{"compound": "C28F14S2", "space_group": "P-1, #2", "method": "rVV10", "bulk modulus K [GPa]": 13}
{"compound": "TiRh2Ga", "space_group": "Fm-3m, #225", "method": "SevenNet-0 (machine-learned potential)", "remark": "doubtful: the cell is unstable against strain in DFT", "bulk modulus K [GPa]": 194}